Calculations on a surface Mg atom (bonded to 5 O, and to O of the adsorbate; 1.1 Å below the adsorbate-free surface's top heavy atom; one of 3 alike) beside the adsorbed product of the step OH* + CF3COOH → O2CCF3* + H2O on hydroxylated MgO(111) substrate with 13.1 × 10¹⁴ bridging OH groups/cm² (coverage 1.09 per nm²) with PBEsol ΔSCF on r2SCAN+rVV10 geometries (remark: its lab check passed, but had no case like this; its calibration, in a metal, may not carry over; the product may have lower forms) yield a Mg 2p3/2 core-level binding energy (CLBE, from the surface's pre-adsorption vacuum level, aligned to one measured peak) of 51.75 eV.